Computed values

cation-codoped polar orthorhombic ZrO₂ containing Lu (6.25% of cation sites) and Ta (6.25% of cation sites), no applied stress, one quasirandom Zr₂₈Lu₂Ta₂O₆₄ supercell, lowest-energy route found for polarity inversion of 32 f.u., path unconstrained by r2SCAN+rVV10 => transition-state volume per cation 33.97 Å^3, theoretical bandgap (at the transition state) 4.3 eV
tetragonal (P42/nmc) Hf0.5Zr0.5O2 with Y on 6.25% of the cation sites and compensating vacancies on 1.56% of the O sites, clamped to the polar phase's (111) plane at +1% biaxial strain, in its own lowest orientation, one quasi-random Hf15Zr15Y2O63 cell by r2SCAN+rVV10 (remark: the tetragonal cell is distorted, and is tetragonal only on average) => volume per cation 33.79 Å^3, half the trace of the in-plane stress tensor (tensile positive) 0.9 GPa
rock salt ZnO with Li on 4.17% of the cation sites and In on 4.17% of the cation sites, stress-free, one quasi-random Zn44Li2In2O48 cell by r2SCAN+rVV10 => volume per cation 19.42 Å^3
polar o-Hf₀.₅Zr₀.₅O₂ with 6.25% of the cations replaced by Gd and 1.56% of the O sites left vacant as compensation, (111) film, -2% biaxial strain, Hf₁₅Zr₁₅Gd₂O₆₃ SQS cell, homogeneous polarization switching via Pbcm with O crossing the cation planes by r2SCAN+rVV10 (remark: 4f levels left out) => transition-state volume per cation 32.67 Å^3, theoretical bandgap (at the transition state) 3.8 eV
polar o-Hf₀.₅Zr₀.₅O₂ with 6.25% of the cations replaced by Sc and 1.56% of the O sites left vacant as compensation, zero stress, single Hf₁₅Zr₁₅Sc₂O₆₃ SQS cell, homogeneous polarization switching with polar and spacer layers interchanged by r2SCAN+rVV10 (remark: another path to the same state is lower) => transition-state volume per cation 35.72 Å^3, theoretical bandgap (at the transition state) 4.1 eV
Pca2_1 HfO₂:W with 6.25% W and 3.12% charge-compensating vacancies, both on the cation sublattice, no applied stress, one quasirandom Hf₂₉W₂O₆₄ supercell, lowest-energy route found for polarity inversion of 32 f.u., path unconstrained by r2SCAN+rVV10 => transition-state volume per cation 32.95 Å^3, theoretical bandgap (at the transition state) 3.0 eV
magnesium- and titanium-codoped wurtzite Al₀.₆₇Sc₀.₃₃N, with 2.08% and 2.08% of cation sites occupied, respectively, no applied stress, one quasirandom Al₃₀Sc₁₆TiMgN₄₈ supercell, lowest-energy route found for polarity inversion of 48 f.u., path unconstrained by r2SCAN+rVV10 => transition-state volume per cation 22.12 Å^3, axial ratio c/a at the transition state 1.284, theoretical bandgap (at the transition state) 1.9 eV
lithium- and boron-codoped wurtzite ZnO, with 8.33% and 8.33% of cation sites occupied, respectively, fully relaxed, single Zn₄₀Li₄B₄O₄₈ SQS by r2SCAN+rVV10 => volume per cation 22.42 Å^3, axial ratio c/a 1.595, average internal cell parameter u, in units of c 0.3757
polar Pca2₁ orthorhombic HfO₂, (111) film, ε_biax = -1%, homogeneous ferroelectric switching, oxygen-crossing path, Pbcm intermediate structure by r2SCAN+rVV10 => transition-state volume per cation 32.12 Å^3, theoretical bandgap (at the transition state) 4.9 eV
polar Pca2₁ phase of Hf₀.₅Zr₀.₅O₂ with 12.5 cat.% Te, no applied stress, one quasirandom Hf₁₄Zr₁₄Te₄O₆₄ supercell, lowest-energy route found for polarity inversion of 32 f.u., path unconstrained by r2SCAN+rVV10 => transition-state volume per cation 34.26 Å^3, theoretical bandgap (at the transition state) 3.3 eV
antipolar orthorhombic (Pbca) HfO2 with Ce on 12.5% of the cation sites, with the dopants clustered on neighbouring sites, Hf₂₈Ce₄O₆₄ cell at its equilibrium lattice parameters by r2SCAN+rVV10 => volume per cation 33.88 Å^3
polar orthorhombic (Pca21) Hf0.5Zr0.5O2 with Ta on 6.25% of the cation sites and N on 3.12% of the anion sites, stress-free, one quasi-random Hf15Zr15Ta2O62N2 cell by r2SCAN+rVV10 => volume per cation 33.38 Å^3, average anion off-centering along the polar direction, relative to the fluorite sites 0.284 angstrom